Computed values

intermetallic Gd₂PdAl₃ (P6₃/mmc, No. 194) by DFT (r2SCAN) => shear modulus 56 GPa, Young's modulus 140 GPa